Computed values

Formula & Symmetry & Case & Method & Average volume per atom [Å³/atom] \\
\hline
WSi & P4/nmm, No. 129 & ε_[100] = +1%, uniaxial & r²SCAN+SOC & 14 \\
BaNaSF & P4/nmm, No. 129 & ε_[001] = +2.4%, uniaxial & PBEsol+D3(BJ) & 22 \\
A15 SnMo$_{3}$ & - & (001) in-plane biaxial strain of -2% & HSE06 & 16 \\
Mg2Zn2STe3 & Pmm2 & - & PBEsol & 28 \\
AlIn$_{2}$N$_{3}$ & Fmm2, No. 42 & - & PET-OMAD-S (machine-learned potential) & 12 \\
TiCsFrCl$_{6}$ & F$\bar{4}$3m, No. 216 & - & PET-MAD-S 1.6+D3(BJ) (machine-learned potential) & 29 \\
Nb$_{2}$YB$_{6}$ & P6/mmm, No. 191 & - & OFR2 & 10 \\
BTe & P$\bar{3}$m1, No. 164 & - & LDA & 20 \\